* amorphous HfO2 with 6.7 OH per nm², reaction Hf(NMe2)4 → HfC8H24N4(H)* (in which the surface's O-H bond parts, with what it took from the surface in brackets; Hf(NMe2)4 = tetrakis(dimethylamido)hafnium) at a full inhibitor layer of butyltrihydroxysilane (bound by Si(nBu)(OH)3 + OH* → SiC4H11O3* + H2O; 4.2 per nm²), less one molecule per cell,, 1.19 nm² cell: HSE06-D3(BJ)//r2SCAN+rVV10 (remark: not checked against measurements; one patch of a glass that a learned potential made; the reference layer relaxed to a lower form) reaction energy from the separated reactants to the adsorbed products -1.53 eV